Calculated properties

Sc3VRu4 (R-3m), W substituting for V, 1 in 4 by DFT (r2SCAN) => electronic density of states near the Fermi level (within about 0.4 eV) 0.528 states/eV per atom
Ru₄YP₂ (P4₂/mnm, #136) by v2-sregTM => electronic density of states near the Fermi level (within about 0.4 eV) 0.750 states/eV per atom
Al₃V₂ (P4/m, #83), substitutional In impurity at the Al site (In_Al) (next to 6 Al and 6 V), substituted fraction x = 1/18 by HSEsol => electronic density of states near the Fermi level (within about 0.4 eV) 0.428 states/eV per atom
AgCa₂ (Pnma, #62) by DFT (LDA) => electronic density of states near the Fermi level (within about 0.4 eV) 0.822 states/eV per atom
Ag₃PdBa₂Sb₄ (P4̄m2, #115) by r2SCAN+SOC (remark: doubtful) => electronic density of states near the Fermi level (within about 0.4 eV) 0.383 states/eV per atom
Co4AgSe8 (I-4m2), neutral Se interstitial, 26-atom cell by hybrid DFT (HSE06) => electronic density of states near the Fermi level (within about 0.4 eV) 0.245 states/eV per atom
BiLa₄Sb₂Te (P1̄, #2) by DFT (PBEsol) => electronic density of states near the Fermi level (within about 0.4 eV) 0.345 states/eV per atom
WTi (Pmmn, #59), neutral Ti vacancy defect (Vac_Ti) (next to 8 Ti and 6 W), supercell of 32 atoms by HSE12 => electronic density of states near the Fermi level (within about 0.4 eV) 0.673 states/eV per atom
Cu₂LaSrSb₂ (P3̄m1, #164), substitutional K impurity at the La site (K_La), substituted fraction x = 1/4 by hybrid DFT (HSE06) => electronic density of states near the Fermi level (within about 0.4 eV) 0.277 states/eV per atom
Al₂ZnNi₃ (P4/mmm, #123), substitutional Cu impurity at the Al site (Cu_Al), substituted fraction x = 1/8 by GAM => electronic density of states near the Fermi level (within about 0.4 eV) 0.533 states/eV per atom
MoSnS₃Se (C2/m, #12) by hybrid DFT (HSE06) => electronic density of states near the Fermi level (within about 0.4 eV) 0.288 states/eV per atom
MoW₃Ge₂Si₆ (C2/m, #12), substitutional Al impurity at the Si site (Al_Si) (next to 3 Mo, 5 Si and 2 W), substituted fraction x = 1/18 by r2SCAN+D3(BJ)-ATM => electronic density of states near the Fermi level (within about 0.4 eV) 0.170 states/eV per atom
Zn₂Hf₃Y₂ (R3m, #160), substitutional In impurity at the Zn site (In_Zn) (next to 4 Hf, 4 Y and 3 Zn), substituted fraction x = 1/8 by DFT (PBEsol) => electronic density of states near the Fermi level (within about 0.4 eV) 0.725 states/eV per atom
Zn₂Pt₂La (P2/m, #10), substitutional Mg impurity at the Zn site (Mg_Zn), substituted fraction x = 1/12 by r2SCAN+SOC => electronic density of states near the Fermi level (within about 0.4 eV) 0.461 states/eV per atom
Ga₄NiSc (P2₁/m, #11), substitutional In impurity at the Ga site (In_Ga) (2-fold site), substituted fraction x = 1/16 by hybrid DFT (HSE06) => electronic density of states near the Fermi level (within about 0.4 eV) 0.231 states/eV per atom
orthorhombic gersdorffite (nickel arsenide sulfide) by r2SCAN+rVV10 => electronic density of states near the Fermi level (within about 0.4 eV) 0.532 states/eV per atom
Mo₇Nb₉ (Pm3̄m, #221), substitutional Hf impurity at the Mo site (Hf_Mo) (site 2 of 3), substituted fraction x = 1/14 by hybrid DFT (HSE06) => electronic density of states near the Fermi level (within about 0.4 eV) 0.696 states/eV per atom
Nb₂CN (P6̄m2, #187), neutral antisite C on the N sublattice (C_N), supercell of 32 atoms by LAK => electronic density of states near the Fermi level (within about 0.4 eV) 0.400 states/eV per atom
Co₂Cu₉Sb (P3̄m1, #164) by DFT (PBEsol) (remark: not the ground state; doubtful) => electronic density of states near the Fermi level (within about 0.4 eV) 0.790 states/eV per atom, Cu₃Sb–Cu₃Co mixing energy (Pm3̄m endmembers as reference) 23.85 meV atom⁻¹
Ga₉Ir₂Y₃ (C2/m, #12), neutral Ir vacancy defect (Vac_Ir), supercell of 28 atoms by DFT (r2SCAN) => electronic density of states near the Fermi level (within about 0.4 eV) 0.252 states/eV per atom
Co₄Ni (I4/mmm, #139) by DFT (r2SCAN) => electronic density of states near the Fermi level (within about 0.4 eV) 0.861 states/eV per atom, degree of spin polarisation around E_F -70.77 %, largest single-site spin moment (m_max) 1.901 Bohr magnetons
Mn₃Nb₂Ti (P4/mmm, #123) by DFT (LDA) => electronic density of states near the Fermi level (within about 0.4 eV) 0.701 states/eV per atom
ZnSrSb₂ (P4/nmm, #129), substitutional K impurity at the Sr site (K_Sr), substituted fraction x = 1/8 by MS1 => electronic density of states near the Fermi level (within about 0.4 eV) 0.228 states/eV per atom
GeSi4C2 (Cm), neutral Ge interstitial, 42-atom cell by DFT (LDA) => electronic density of states near the Fermi level (within about 0.4 eV) 0.165 states/eV per atom